Task: estimate the RPA@r2SCAN result for indium(III) antimonide (InSb) (#194) (under 1 GPa pressure).
Answer: enthalpy difference with respect to the B1 phase 33.05 meV per atom

Q: What does SCAN give for germanium monoselenide (GeSe) (#194) (under 2 GPa pressure) (remark: doubtful: it includes the strain energy of another functional's geometry)?
A: The enthalpy difference with respect to the B1 phase is 89.77 meV per atom.